{"compound": "monoclinic InGaZnO4", "space_group": "No. 10", "system": "chromium interstitial migration, with its cations ordered, path: the lowest for long-range travel along one line, charge +3", "method": "DFT (r2SCAN)", "remark": "depends on the cell's size; not checked against measurements", "migration energy [eV]": 1.29}
{"compound": "As in place of one Cu atom 1.0 Å below the Al-terminated θ-CuAl2(001) surface", "system": "As relaxes off the site", "method": "RPBE on rescaled rev-vdW-DF2 geometries", "remark": "the same calculation in rev-vdW-DF2 missed its lab check on pure metals", "substitution energy E_sub with AsH3 gas minus 3/2 H2 as the As reservoir and solid Cu as the Cu reservoir [eV]": -0.73, "energy of the impurity at this site relative to the same kind of site 3.5 Å deep (negative means more stable here) [eV]": -1.74}
{"compound": "Ge(001) with an overlayer of Al2O3", "system": "O atom (bonded to 2 Al at 1.67 to 1.69 Å with an angle of 123°; 6.3 Å into the amorphous Al2O3 from the interface) in a stack", "method": "hybrid DFT (HSE06)", "remark": "one small model of the interface", "ground-state IAO charge of O [e]": -0.93}
{"compound": "dehydrated amorphous SiO2 with strained, exposed Si sites and 1.4 free OH/nm²", "system": "surface O atom (bonded to H and Si; 0.8 Å below the adsorbate-free surface's top heavy atom) beside reacted hexafluoroacetylacetone (enol) (split into C5HF6O2 (on Si) and H (on O)), at a coverage of 0.69/nm²", "method": "PBEsol ΔSCF on r²SCAN+rVV10 geometries", "remark": "its lab check passed, but had no case like this; one small patch, and a learned potential made the glass; the surface is metastable, as it has a lower form; other products may be lower", "O 1s binding energy (referenced to the vacuum level of the adsorbate-free surface, calibrated to one measured line) [eV]": 538.25, "O 1s binding energy shift relative to the substrate peak [eV]": 0.08}
{"compound": "α-phase AlF3(11-20)", "system": "reaction AlCl* + 2 F* → Al vacancy + AlF2Cl(g) at a top Al atom (originally bonded to 5 F), lateral cell area of 1.39 nm²", "method": "rev-vdW-DF2//r²SCAN+rVV10", "remark": "not checked against measurements", "energy to desorb the etch product [eV]": 3.48}
{"compound": "monoclinic HfO2", "space_group": "No. 14", "system": "substitutional tin impurity at the hafnium site paired with the hydrogen interstitial, charge +1, atom: Hf with 7 O at 2.07 to 2.20 Å and 1 H at 2.39 Å, 2.4 Å from the defect", "method": "r²SCAN ΔSCF", "remark": "such values missed their lab check, which had only other elements; the frozen core may make Hf's shifts 10 to 20% too large", "Hf 4f core-electron binding energy shift (ΔCEBE) relative to the pristine lattice [eV]": 0.36, "initial-state term of ΔEB(Hf 4f) (defective minus perfect crystal) [eV]": 0.36, "final-state contribution to the Hf 4f core-level shift relative to the perfect crystal [eV]": 0.00}
{"compound": "atomic oxygen overlayer on the ruthenium (10-15) surface", "system": "simulation cell of 1.35 nm² in the surface plane", "method": "rev-vdW-DF2", "work function at a coverage of 8.9 per nm² [eV]": 6.38, "mean Bader charge per adsorbate at 8.9 per nm² [e]": -0.78, "work function at a coverage of 11.8 per nm² [eV]": 6.55, "mean Bader charge per adsorbate at 11.8 per nm² [e]": -0.77, "work function at a coverage of 13.3 per nm² [eV]": 6.83, "mean Bader charge per adsorbate at 13.3 per nm² [e]": -0.75}
{"compound": "loss of H⁺ from the neutral complex [SnF2(OH)2(H2O)2] to give [SnF2(OH)3(H2O)]⁻ in water", "method": "r²SCAN-D4/SMD//B3LYP-D4 with no outer waters and a literature proton hydration energy", "remark": "the same calculation in ωB97M-V/SMD missed its lab check; the method's mean absolute error on like measurements is 4.0 log units", "pK_a at 25 °C": 2.8}